Calculations on diffusion of the interstitial H along the coincidence interface of Si-terminated NiSi2(111) with N-terminated TiN(111) (7:12 supercell match, relative rotation 10.9°, with the strain (-2.8% and -2.8%) applied to TiN) with PBEsol (remark: the same calculation in r2SCAN missed its lab check; an idealized interface) yield a segregation energy referenced to the identical defect in bulk NiSi2 (negative values favor segregation) of -1.63 eV.